First-principles data

Rh₃Ti₂ (001) in No. 139, film 22.4 angstroms in thickness
functional: DFT-LDA
remark: doubtful: it includes the strain energy of another functional's geometry
surface energy σ: 2.0 J/m²

La₄GeSb (100) in No. 11, film 12.2 angstroms in thickness
functional: SevenNet-l3i5 (machine-learned potential)
surface energy σ: 0.7 J/m²